Benchmark for diamond (C)

Debye temperature: lab: 1860 K (diamond); 1840 K (diamond, calorimetric, specific heat); 1850 K (diamond, CVD diamond) | calculated: RPBE 2192 K; CHGNet 0.3.0 (machine-learned potential) 1540 K; r2SCAN 2271 K; non-SCC DFTB (tight binding) 2277 K; SevenNet-l3i5 (machine-learned potential) 1912 K; LDA 2254 K; PBE 2213 K; AM05 2207 K; PBEsol 2227 K; SevenNet-0 (machine-learned potential) 1632 K; PBE+D3(BJ) 2229 K; MACE-MPA-0 (machine-learned potential) 1951 K; rVV10 2200 K; vdW-DF2 2108 K
Lattice constant a: lab: 3.57 Å (cubic, 298 K) | calculated: vdW-DF-cx 3.565 Å; r2SCAN 3.56 Å; revTPSS 3.561 Å; PBE0 3.545 Å; LDA 3.533 Å; SCAN 3.552 Å; PBE+D3 3.557 Å; PBE 3.572 Å; revPBE 3.584 Å; vdW-DF2 3.604 Å; HSEsol 3.535 Å; PBEsol 3.555 Å; HSE06 3.546 Å; rVV10 3.584 Å
Shear modulus: lab: 536 GPa (diamond, isotropic-solid value); 530 GPa (diamond); 535 GPa (diamond, isotropic average) | calculated: LDA 545 GPa; MEAM (force field) 291.4 GPa; PET-OMAD-S (machine-learned potential) 471.1 GPa; r2SCAN 548 GPa; PBE0 564 GPa; vdW-DF3-opt2 522 GPa; PBEsol 527 GPa; PBE 518.7 GPa; HSE06 563 GPa; SevenNet-l3i5 (machine-learned potential) 380.2 GPa; revPBE 510 GPa; SevenNet-0 (machine-learned potential) 274.3 GPa; MS2 554 GPa; Tersoff (force field) 571.7 GPa